First-principles data

gaseous Fe2(StBu)2(NO)4 (from the crystal with space group C2/m, 1 formula unit per primitive cell) was studied in rev-vdW-DF2, where its molecular dipole moment equals 0.00 D, its Fe-N bond length (avg.) equals 1.643 Å, its Fe-S bond length (avg.) equals 2.203 Å and its mean bridged Fe–Fe separation equals 2.637 Å.

SiO2 in P4_12_12, No. 92 (α-cristobalite structure, in tension along [110], other stresses relaxed) was studied in r2SCAN meta-GGA (remark: the structure may change to another form before the highest stress; past the first instability in r2SCAN), where its volume change at 52.5% tensile strain equals 33.5 % and its volume change at 53.8% tensile strain equals 34.5 %.

layered hexagonal (held flat) Al0.67Sc0.33N with Zn on 8.33% of the cation sites and Hf on 8.33% of the cation sites (stress-free, one quasi-random Al24Sc16Hf4Zn4N48 cell) was studied in HSE06 on r²SCAN+rVV10 geometries (remark: not checked against measurements), where its valence band offset relative to the wurtzite phase (anion-aligned) equals 0.72 eV and its CBM offset from the wurtzite phase with alignment at the anions equals -0.43 eV.

Within LAK ΔSCF on r²SCAN geometries, an O atom (neighbours Zn at 1.97 Å (which has 4 O), Zn at 2.00 Å (4 O), Zn at 2.03 Å (4 O), Zn at 2.15 Å (4 O); 2.53 Å from the defect) at an O vacancy (charge +2; the missing O was bonded to 4 Zn; nearest metals Zn at 2.2 Å, Zn at 2.4 Å, Zn at 2.5 Å, Zn at 2.8 Å and Zn at 3.5 Å) in amorphous indium zinc oxide with an atomic In:Zn ratio of 1:3 (remark: not checked against measurements; a learned potential made the glass; without the cell's charged background, about 0.2 eV higher per unit of positive charge) is found to have an O 1s core-level binding energy shift relative to the O average in the defect-free film of 0.60 eV.

C on O's site next to Ca on Zr's site in monoclinic ZrO2 in P21/c (charge +4, at a 3-fold site of O, C1 symmetry, local vibrational mode: the highest of 4) was studied in r2SCAN meta-GGA (remark: its lab check passed, but had no case like this), where its wave number within the harmonic approximation equals 1540 cm^-1, its harmonic frequency with ¹³C substituted for ¹²C at the defect C atom equals 1497 cm^-1 and its ¹⁸O-labelled mode wavenumber in the harmonic approximation (label replacing one ¹⁶O at 1.27 Å from the C of the defect) equals 1523 cm^-1.

An O atom (bonded to 3 In and 1 Ga; 3.81 Å from the defect) at interstitial H (charge -1; as a hydroxyl; nearest metals In at 2.5 Å, Ga at 2.7 Å, In at 2.8 Å, In at 2.8 Å and Ga at 2.9 Å) in amorphous indium gallium oxide with an atomic In:Ga ratio of 2:1 was studied in HSE06 on r²SCAN geometries (remark: such values missed their lab check; a learned potential made the glass; it may ionize in a larger cell; metals trap two of the electrons, and in HSE06 such forms are almost never as stable as charge +1; includes a lasting rearrangement of the glass), where its ¹⁷O C_Q equals 2.15 MHz.

Pd_{Zn} in ordered Mg0.5Zn0.5Se in P-4m2, No. 115 (an ordered alloy) was studied in G0W0@r²SCAN + r²SCAN+rVV10 relaxation energies (remark: less sure for a partly filled d or f shell; a charge may not be stable; the host's gap may be too narrow; not converged with the cell's size; not checked against measurements), where its (-1/-2) level relative to the valence band maximum equals 3.23 eV.

Within harmonic transition-state theory on RPBE//rev-vdW-DF2, adsorbed SiClOCH(CH3)2 splitting into adsorbed CH3CH(CH3)O and SiCl on the C54-TiSi2(131) slab (Si/Ti-terminated, axes a < b < c) is found to have a log10 of the forward rate constant in s⁻¹ at 200 °C of 8.9, a log10 of the forward rate constant in s⁻¹ at 300 °C of 9.6, a log10 of the forward rate constant in s⁻¹ at 400 °C of 10.1 and a 300 °C reverse rate constant per site at unit coverages, log10(k/s⁻¹) of 6.7.

An O atom (neighbours Zn at 1.94 Å (which has 3 O), Zn at 1.98 Å (4 O), Zn at 2.05 Å (4 O), Zn at 2.25 Å (3 O); 2.91 Å from the defect) at an O vacancy (charge 0; the missing O was bonded to 1 In and 3 Zn; nearest metals Zn at 1.5 Å, Zn at 2.0 Å, Zn at 2.4 Å, In at 2.5 Å and Zn at 3.1 Å) in amorphous indium zinc oxide with an atomic In:Zn ratio of 1:5 was studied in r²SCAN ΔSCF (remark: not checked against measurements; a learned potential made the glass), where its O 1s core-level binding energy shift relative to the O average in the defect-free film equals -0.36 eV.

The reaction NH2* → NH* + H* (decomposition of an adsorbed fragment; the group's H moves to a surface Si atom that is bonded to its site) at the two atoms of one dimer (Si-NH2 and bare Si) on otherwise H-passivated 3C-SiC(001)-2×1 (1.52 nm² cell) was studied in r²SCAN+rVV10 (remark: not checked against measurements; other bonds change too; the reference surface relaxed to a lower form), where its ΔE_rxn equals 1.86 eV.

Within HSE06 hybrid DFT, the (As_{N}–Cd_{Ga}) defect complex in wurtzite GaN in P6_3mc, No. 186 (in its lowest form at each charge) (remark: its two charges lie on unlike sites or axes; not checked against measurements) is found to have a (+1/0) charge transition level above the VBM at -1.5% hydrostatic volume change of 0.458 eV, a (+1/0) charge transition level above the VBM at +1.5% hydrostatic volume change of 0.445 eV, a (+1/0) charge transition level above the VBM at +2% biaxial strain in the (001) plane of 0.793 eV, a thermodynamic transition level (+1/0) relative to the valence band maximum, uniaxial stress along [100] giving -1% strain, energetically preferred orientation of 0.288 eV and a thermodynamic transition level (+1/0) relative to the valence band maximum, uniaxial stress along [100] giving +1% strain, energetically preferred orientation of 0.446 eV.

an O vacancy near the interfaces of HfO2 over SiO2 on Si(110) (0.8 Å into the amorphous SiO2 from interface 1, the upper (110) face of Si against SiO2, at a site bonded to 2 Si) was studied in HISS (remark: one site in one model; shallow levels aren't counted), where its equilibrium charge state at EF = E_VBM of Si equals 1 e and its equilibrium charge state at EF = EC in Si equals 0.00 e.

An O atom (neighbours Ga at 1.82 Å (which has 4 O), Ga at 1.93 Å (4 O), In at 2.08 Å (5 O); 2.7 Å from the defect) at an O vacancy (charge +2; the missing O was bonded to 2 In and 1 Ga; nearest metals In at 2.0 Å, In at 2.4 Å, Ga at 2.6 Å, Ga at 3.0 Å and Ga at 3.4 Å) in a-InGaZnO (In:Ga:Zn = 3:2:1) was studied in r²SCAN with a full core hole (remark: such values missed their lab check; a learned potential made the glass), where its O K-edge absorption onset shift relative to the same atom without the defect equals -0.19 eV and its defect-induced shift of the same atom's O K-edge absorption centroid equals -0.05 eV.

Within harmonic transition-state theory on rev-vdW-DF2, the reaction Al(CH3)3* → Al(CH3)2* + CH3* on Rh(211) precovered with 1.7 hfac per nm² (1.78 nm² cell, hfac: hexafluoroacetylacetonate) (remark: this method missed its lab check on clean surfaces' barriers; the layer rearranges into a higher form than its reference, and a lower one may exist; an adsorbed state may be short-lived; it may split as it lands; the layer has a lower arrangement that the search missed; the search may have missed a lower arrangement of the layer; may be too fast, as any rise to the separated fragments isn't counted) is found to have a log10 of the forward rate constant in s⁻¹ at 200 °C of 7.8, a log10 of the forward rate constant in s⁻¹ at 300 °C of 8.8 and a log10 of the forward rate constant in s⁻¹ at 400 °C of 9.4.

A free-standing 1.9 nm thick (10-10) film of Pd2Al3 in P-3m1 (16 atomic layers, both faces Al-terminated) was studied in r2SCAN meta-GGA, where its electronic density of states at the Fermi energy, N(EF) equals 0.218 states/(eV atom).

Within HSE06 ΔSCF on r²SCAN+rVV10 geometries, a surface In atom (bonded to 2 As, and to 2 O of the adsorbate; 0.7 Å below the adsorbate-free surface's top heavy atom) beside intact adsorbed RuO4 on clean (110) surface of In0.5Ga0.5As (coverage 0.69 per nm²) (remark: its lab check passed, but had no case like this; the alloy is an ordered stand-in; its calibration, in a metal, may not carry over; a bond of the surface opens) is found to have an In 3d5/2 core ionization energy (relative to the vacuum level of the surface with no adsorbate, calibrated using one experimental peak) of 449.47 eV.